r2SCAN+rVV10 predicts that an inhibitor layer of methanethiol (bound by MeSH + NH2* → CH3S* + NH3) on non-crystalline Si3N4 with 4.3 surface NH2 and 4.3 surface NH per square nanometer (surface cell area 1.16 nm², 0.9 molecules nm⁻²) (remark: one patch of a glass that a learned potential made; the slab has a lower form; this layer may not form) has a mean length of the S-Si bonds to the surface of 2.17 Å, a mean Bader charge of a molecule's largest adsorbed fragment of -0.74 e and a change in the cell's dipole moment from the uninhibited surface (positive if its positive end points outward) of -0.14 e Å.